First-principles data

Calculations on CsAgO (I4/mmm, #139) with GGA-PBE (remark: doubtful) yield a harmonic mean of the directional hole effective masses of 2.699 m_0.
With GGA-PBEsol, we obtain for CuInW2O8 (P2, #3) ([001] axis strained uniaxially by -1%) (remark: doubtful) a harmonic mean of the directional hole effective masses of 2.935 m_0 and a longitudinal stress in uniaxial tension (+) or compression (−) of -1.778 GPa.
With GGA-PBEsol, we obtain for MgCd4Se2Te3 (I-4m2, #119) ([110] axis strained uniaxially by -1.5%) a harmonic mean of the directional hole effective masses of 0.200 m_0, a total energy per atom referenced to zero strain of 0.593 meV atom⁻¹ and a longitudinal stress in uniaxial tension (+) or compression (−) of -0.370 GPa.
Calculations on kochkarite (PbBi4Te7) (P-3m1, #164) (biaxial ε_∥ = +0.75%, (0001) plane) with PBE+D3(BJ) (remark: doubtful: the gap is so narrow that the bands may be inverted) yield a harmonic mean of the directional hole effective masses of 0.070 m_0.